Computed values

At the HSE06 hybrid DFT level, Nᵢ (q = 0) in Ba₂GaBi₅ (I4mm) (32-atom host supercell, chemical potentials taken from the elemental phases) (remark: doubtful: it includes the strain energy of another functional's geometry) shows a ΔE_f of 1.46 eV.